Calculations on ZnCd3S2Te2 in Fmm2, #42 with PET-OMAD-S (machine-learned potential) (remark: without LO-TO splitting) yield a highest optical phonon frequency at Γ of 270 cm-1.
With PET-OMat-S (machine-learned potential), we obtain for BaSr3Cd4In4 in Pm, #6 a lowest optical-branch frequency at the BZ center (negative for an imaginary mode) of 41.04 cm-1.
Calculations on In4AlP3Sb2 in Imm2, #44 with hybrid DFT (HSE06) yield a lattice parameter along the a axis of 4.281 Å, a length of lattice vector b of 4.308 Å, a lattice constant c of 30.37 Å, a volumetric mass density of 4.879 g/cc, an average nearest-neighbor distance ⟨d_NN⟩ of 2.600 Å and a shortest center-to-vertex distance in the Sb coordination polyhedron of 2.644 Å.
With PET-OMAD-S (machine-learned potential), we obtain for TaW in Cmme (remark: without LO-TO splitting) a highest optical phonon frequency at Γ of 194 cm-1.
With hybrid DFT (HSE06), we obtain for SrO2 in Immm, #71 an energy relative to the C2/c phase of 10.30 meV per atom.
Calculations on Pt3Au in Cmmm, #65 with DFT (PBEsol) yield a D(E) averaged from about 0.2 eV below to about 0.2 eV above E_F of 1.202 states/eV per atom, a ħω_p (directional average) of 7.096 eV and a direction-averaged ρλ of 5.586 10⁻¹⁶ Ω m².
Calculations on InGa3PSb3 in P3m1 (-1% uniaxial strain along [1-100]) with mBEEF yield a D(E) averaged from about 0.2 eV below to about 0.2 eV above E_F of 0.066 states/eV per atom.
Calculations on LiAl3As2Se2 in P-4m2, #115 with hybrid DFT (HSE06) yield a computed band gap E_g of 2.64 eV.
Calculations on HfTi2S3 in P-62c, #190 with mBEEF yield a mean atomic volume of 15.5 Å³/atom.
With hybrid DFT (HSE06), we obtain for Au2ZnGeS4 in I-42m, #121 a CBM effective mass of 0.11 mₑ.
Calculations on Ca6Ge2O in Fm-3m, #225 with hybrid DFT (HSE06) yield a lowest optical-branch frequency at the BZ center (negative for an imaginary mode) of -66.42 cm-1.
Calculations on InGaAl2P4 in P-4m2, #115 with DFT (r2SCAN) yield a mean atomic volume of 21.6 Å³/atom.
With hybrid DFT (HSE06), we obtain for Hf2MnVPt4 in Cmmm, #65 a computed band gap E_g of 0.00 eV.
Calculations on NaBaSF in P4/nmm with r2SCAN+D3(BJ)-ATM yield a mean atomic volume of 22.2 Å³/atom.
With AM05, we obtain for In2Ga3BAs6 in Pmm2, #25 a mean atomic volume of 22.8 Å³/atom.
With GFN1-xTB (tight binding), we obtain for Pb4SSe2Te in R3m, #160 (+3% biaxial strain parallel to (11-20)) a lowest optical-branch frequency at the BZ center (negative for an imaginary mode) of 29.79 cm-1.
Calculations on BaLaTe2 in R-3m, #166 with hybrid DFT (HSE06) yield a lowest optical-branch frequency at the BZ center (negative for an imaginary mode) of 83.06 cm-1.
With DFT (PBEsol), we obtain for Ba3HgN2O in P4/mmm, #123 a lowest optical-branch frequency at the BZ center (negative for an imaginary mode) of 47.40 cm-1.
Calculations on K4NiP2S8 in P-1, #2 with hybrid DFT (HSE06) (remark: without LO-TO splitting) yield a highest optical phonon frequency at Γ of 605 cm-1.
Calculations on RhPdZnAl in P4mm (-1.5% uniaxial strain along [110]) with DFT (PBEsol) yield a computed band gap E_g of 0.00 eV.
With DFT (r2SCAN), we obtain for MoSe3 in P21/c a mean atomic volume of 22.8 Å³/atom.
With hybrid DFT (HSE06), we obtain for Ce2Zn2Al4SiGe in Amm2, #38 (remark: doubtful) a formation enthalpy of -0.61 eV per atom.
With DFT (PBEsol), we obtain for ZrTiCo6Al4 in I4/mmm a mean atomic volume of 12.3 Å³/atom.
With hybrid DFT (HSE06), we obtain for MnNi3S4 in P-43m, #215 (-2.25% biaxial strain parallel to (110)) a computed band gap E_g of 0.00 eV.